Computed values

Crystal; System; Method; Remark; Vertical optical emission energy, conduction band to defect, charge +1 before capture [eV]; Vertical absorption energy for exciting an electron from the defect at charge 0 to the conduction band [eV]
monoclinic hafnium(IV) oxide; Te substitutional on O (TeO), oxygen site having 3 hafnium neighbours, mean distance 2.08 Å, excess of spin-up over spin-down worth 1 μB at charge +1 and 0 μB at charge 0; HISS; "it has rearranged away from the named sites; one charge is never the lowest (negative U); such values missed their lab check"; 2.20; 4.44